When the reaction N-H* + Mo(NtBu)2(NMe2)2 → N-Mo(NtBu)2(NMe2)* + HNMe2 (Mo(NtBu)2(NMe2)2 = bis(tert-butylimido)bis(dimethylamido)molybdenum) at a full inhibitor layer of butanal (bound by butanal → C4H8O*; 0.9 per nm²) on amorphous Si3N4 with 4.3×10¹⁴ cm⁻² NH2 and 4.3×10¹⁴ cm⁻² NH (1.16 nm² cell) is calculated with r²SCAN+rVV10 (remark: one patch of a glass that a learned potential made; the slab has a lower form), the Bader charge of the reacting H atom at the transition state is 0.50 e and the Bader charge of the reacting Mo atom at the transition state is 2.26 e. When gaseous B(NH2) (name: amidoboron) is calculated with CCSD(T)//ωB97X-D3(BJ), the vertical ionization energy is 9.14 eV. When N on O's site in amorphous In-Ga-Zn oxide (In:Ga:Zn = 2:1:1) (at an O site originally bonded to Ga at 1.83 Å, Ga at 1.84 Å, Zn at 2.03 Å) is calculated with DD-PBE0 (remark: a learned potential made the glass; not checked against measurements, and a related check on crystals missed; a single hole may be bound too weakly; one site in one model), the effective correlation energy U is -0.21 eV. We ran r²SCAN-D4/SMD//B3LYP-D4 on HF attack on a Si(OH)3-OSi(OH)F2 cluster representing SiO2 with Si–O bond rupture in aqueous medium (3 further explicit waters, etchant at 1 mol/L, associative path) (remark: this method missed its lab check) and found that its Gibbs energy barrier at 25 °C (largest rise from the reactants or any minimum reached first) is 29.4 kJ/mol and its log10 of the Eyring rate per bond in s⁻¹ (25 °C, 1 mol/L of etchant) is 7.6. When a freestanding (101) thin film (t = 2.96 nm) of MoSi2 (I4/mmm) (30 atomic layers, both faces Si-terminated and cut 0.99 Å above the next Mo layer) is calculated with DFT (r2SCAN) (remark: not checked against measurements), the excess energy over the bulk crystal (0 K) is 0.131 eV/atom and the excess energy per nominal surface area (0 K) is 2.33 J/m². When Ru on Zr's site in ZrO2 (Pca21) is calculated with hybrid DFT (HSE06), the distance from the Ru atom to its nearest neighbour, O (charge 0) is 1.91 Å, the displacement of the Ru atom from the lattice site (charge 0) is 0.29 Å, the distance from the Ru atom to its nearest neighbour, O (charge -1) is 2.00 Å, the displacement of the Ru atom from the lattice site (charge -1) is 0.29 Å, the distance from the Ru atom to its nearest neighbour, O (charge -2) is 2.08 Å and the displacement of the Ru atom from the lattice site (charge -2) is 0.45 Å. We ran hybrid DFT (HSE06) on an O atom (bonded to 2 Si at 1.62 Å with an angle of 156°; 5.4 Å into the amorphous SiO2 from the interface) in a stack of model 2 of the SiO2/Si(111) interface (remark: one small model of the interface) and found that its intrinsic-atomic-orbital (IAO) charge of O (ground state) is -0.92 e. We ran PBE0-D3(BJ)//ωB97X-D3(BJ) on the dissociative attachment process e + AlHI → H⁻ + AlI in the gas phase (remark: not checked against measurements) and found that its thermochemical threshold energy at 0 K is 1.02 eV. When CH2C(O)O* → CHC(O)O* + H* on Ru(10-11) is calculated with RPBE//rev-vdW-DF2, the activation barrier from the adsorbed reactant is 0.54 eV. We ran LAK on r²SCAN geometries on a Ga atom (neighbours O at 1.83, 1.84 and 1.84 Å; H at 1.71 Å; nearest metal Ga at 3.06 Å; 1.71 Å from the defect) at an O vacancy holding two H (charge +2; as one H on metal and a hydroxyl; the missing O was bonded to 2 Ga and 1 Zn; nearest metals Ga at 1.8 Å, Ga at 1.9 Å, Zn at 2.5 Å, Zn at 3.9 Å and Ga at 3.9 Å) in InGaZnO4 in the amorphous state (remark: such values missed their lab check; a learned potential made the glass) and found that its quadrupole coupling C_Q of ⁷¹Ga is -16.9 MHz and its field-gradient asymmetry η is 0.76. We ran ωB97X-D3(BJ) on gaseous MoClBr4⁺ (singlet, cation of: tetrabromochloromolybdenum) (remark: a ground state's spin is unsure) and found that its largest Br-Mo-Cl angle is 158 degrees. When a Zr atom (bonded to 6 O at 2.00 to 2.73 Å; 2.0 Å from the defect's centre; 0.5 Å into the amorphous ZrO2 from the interface) at an O vacancy (charge 0; 0.6 Å into the amorphous ZrO2 from the interface) in a stack of a-ZrO2/a-Al2O3 stack is calculated with r²SCAN ΔSCF on HSE06 geometries (remark: atoms' shifts narrowly missed their lab check; one small model of the interface), the core-level Zr 3d binding-energy shift (relative to the mean line inside the amorphous ZrO2 without the defect) is -0.53 eV. When the H2O2-induced oxidation in water of the Ga–As linkage in a GaCl2(H2O)–AsH2 cluster representing GaAs (3 further explicit waters, etchant at 1 mol/L, multistep oxidation) is calculated with ωB97M-V/C-PCM//B3LYP-D4 (remark: this method missed its lab check; probably too high, as this functional overestimates saddles with a long O-O bond; includes the metal's uptake of water; the metal may hold too few waters), the Gibbs energy of the first transition state relative to the separated reactants (As-O forms, O-O breaks and 3 H transfers, 25 °C) is 101.0 kJ/mol. When Ti on Hf's site next to a vacancy of O in monoclinic HfO2 (P21/c) (charge +1, spin 1/2, on the O site with 3 Hf at a mean 2.08 Å, about C1 symmetry, nucleus: O with 2 Hf at 2.00 to 2.10 Å and 1 Ti at 2.11 Å, 2.11 Å from the atom with the most spin) is calculated with hybrid DFT (HSE06), the principal ¹⁷O hyperfine value (smallest in size) is -0.95 MHz, the principal ¹⁷O hyperfine value (middle in size) is 4.89 MHz, the principal ¹⁷O hyperfine value (largest in size) is 7.36 MHz and the core-polarization part of the isotropic ¹⁷O hyperfine coupling is -0.56 MHz. When an ordered monolayer of the thiol C12H10S (R-SH → RS* + ½ H2, R = biphenyl-4-yl) on clean Au(111) single-crystal surface (3.92 molecules per nm², 2 per cell) is calculated with rev-vdW-DF2 (remark: not checked against measurements; without the herringbone reconstruction), the work function of the uncoated surface is 5.49 eV. When H2 adsorbed on amorphous SiO2 with 4.1 OH per nm², carrying the product of O-H* + Mo(cht)(CO)3 → O-Mo(CO)3(cht·H)* (1.45 nm² cell) is calculated with rev-vdW-DF2//r²SCAN+rVV10 (remark: not checked against measurements; one patch of a glass that a learned potential made; the slab has a lower form), the molecular adsorption energy (negative if bound) is -0.14 eV. We ran transition-state theory on r²SCAN+rVV10 on the reaction Ru(EtCp)2 → C14H17Ru* + H* (by C-H scission; Ru(EtCp)2 = bis(ethylcyclopentadienyl)ruthenium) at a full inhibitor layer of acetic acid (bound by AcOH → C2H3O* + O* + ½ H2; 3.9 per nm²), less one molecule per cell, on bare Mo(110) (1.54 nm² cell, gas at 10 Pa) (remark: not checked against measurements; with estimated vibrations) and found that its Arrhenius activation energy of the reaction from the adsorbed state (250 °C) is 0.68 eV, its log10 of the prefactor of the reaction from the adsorbed state in s⁻¹ (250 °C) is 12.9, its log10 of the rate constant of the reaction from the adsorbed state in s⁻¹ (250 °C) is 6.3, its log10 of the reverse rate constant in s⁻¹ (250 °C) is 10.9 and its log10 of the reaction probability per collision (250 °C) is -1.4. We ran r²SCAN+rVV10 on the band of the Ge-H stretch of GeH bonded to three Si (one mode per cell) at the reacting site before the step Cl* + H* → HCl(g) (at two bonded surface atoms (Si-Cl and Ge-H)) on Si(110) slab with H atoms on the remaining surface sites (1.3 nm² cell) (remark: not checked against measurements; this method's intensities are noisy on Si and Ge, and weak ones by twofold or more) and found that its infrared intensity (per cell, field normal to the surface) is 13 km/mol. We ran DFT (LDA) on scandium and niobium co-doped HfO2, monoclinic P21/c polymorph, 3.12% and 3.12% of cation sites respectively (stress-free, one quasi-random Hf30ScNbO64 cell) (remark: not checked against measurements) and found that its shortest edge of the pseudocubic cell is 5.043 Å, its middle edge of the pseudocubic cell is 5.136 Å and its longest edge of the pseudocubic cell is 5.209 Å. We ran hybrid DFT (HSE06) on a F–N defect pair (FO–NO) in HfZrO4 (Pc) (an ordered alloy, in its lowest form at each charge) (remark: not checked against measurements) and found that its transition level above valence band (0/-1) is 5.39 eV, its pressure coefficient of the transition level's height above the valence band (0/-1) is 17 meV/GPa and its pressure coefficient of the transition level's depth below the conduction band (0/-1) is -6 meV/GPa. We ran BEEF-vdW on rescaled rev-vdW-DF2 geometries on Mo in place of one Si atom 3.2 Å below the Si-terminated Mo3Si(110) surface (remark: the same calculation in rev-vdW-DF2 missed its lab check on pure metals) and found that its substitution energy (Mo taken from solid Mo, Si returned to solid Si) is 2.14 eV. We ran optB88-vdW//r²SCAN+rVV10 on the reaction O-H* + MoO2Br2 → O-MoOBr2(OH)* on Cu native-oxide surrogate, Cu2O(100) with 5.6 bridging OH per square nanometer (1.43 nm² cell) (remark: r2SCAN+rVV10 missed its lab check on barriers; an electron probably moves on adsorption; its electronic state is in doubt) and found that its activation barrier (from the adsorbed state) is 1.07 eV. We ran B2GP-PLYP-D3(BJ)//ωB97X-D3(BJ) on the dissociative attachment process e + MoCl3Br → Cl⁻ + MoCl2Br in the gas phase (remark: not checked against measurements) and found that its thermochemical threshold energy at 0 K is 0.02 eV. We ran DFT (r2SCAN) on a single Sn impurity atom in amorphous BN with sp² bonding (charge 0, mean over cells' lowest sites) (remark: the glass is a bond-switching model; the guest binds to a flaw of the glass in some cells; an electronic state is unsure) and found that its Bader charge of Sn is 1.16 e and its net spin moment is 0 μB. We ran DFT (r2SCAN) on Σ3 [1-10]((110)/(114)) asymmetric tilt GB of fcc Al (remark: not checked against measurements) and found that its work of separation is 1.87 J/m². We ran ωB97M-V//ωB97X-D3(BJ) on the gas-phase DI channel e⁻ + ZrCl3(NH2) → 2e⁻ + ZrCl2(NH2)⁺ + Cl (remark: not checked against measurements) and found that its thermochemical threshold energy at 0 K is 12.09 eV. We ran rev-vdW-DF2 on the inner-site O_N defect in an isolated MoSi2N4 monolayer (remark: depends on the cell's size; such values missed their lab check) and found that its transition level above valence band (0/-1) is 1.87 eV, its transition level below conduction band (0/-1) is -0.11 eV and its transition level relative to the vacuum level (0/-1) is -3.71 eV. We ran hybrid DFT (HSE06) on C on Si's site next to interstitial H in 4H-SiC (P63mc) (on the quasi-cubic site of Si, net spin 1 μB at charge 0 and 0 μB at charge -1) (remark: such values missed their lab check) and found that its emission width at 0 K (hole capture at charge -1) is 0.37 eV. When B2H6/freestanding 1L-MoS2 with V_S in the top S plane at a concentration of 1 per 16 sites of that plane (coverage 0.72 per nm², intact) is calculated with ωB97M-V//r²SCAN+rVV10 (remark: not checked against measurements), the adsorption energy (negative if bound) is -0.34 eV. When SiMe3(OMe) adsorbed on hydroxylated α-Al2O3(0001), with 15.3 bridging OH per nm² (coverage 0.73 per nm², intact) is calculated with rev-vdW-DF2//r²SCAN+rVV10 (remark: not checked against measurements), the adsorption energy (negative if bound) is -0.66 eV. We ran PBEsol + Landauer transport on Co at the Σ5(001) twist GB in fcc Rh (substituting for Rh, 2.77 solute atoms per nm²) (remark: the same calculation in r2SCAN missed its lab check on pure metals' clean boundaries; what a magnetic solute adds depends strongly on the functional; may not be converged) and found that its specific resistance added to the clean boundary's is 0.051 fΩ m², its specific resistance is 0.472 fΩ m², its mean electron reflection probability is 52.7 % and its Landauer conductance per area is 1.117 ×10¹⁵ S/m². We ran hybrid DFT (HSE06) on a substitutional nitrogen impurity (N_O) in amorphous In-Ga-Zn-O of composition In:Ga:Zn = 3:1:2 (mean over sites) (remark: a learned potential made the glass; not checked against measurements, and a related check on crystals missed; a single hole may be bound too weakly) and found that its transition level below conduction band (+1/0) is 0.51 eV, its transition level below conduction band (0/-1) is 0.58 eV, its transition level above valence band (+1/0) is 1.67 eV and its transition level above valence band (0/-1) is 1.59 eV.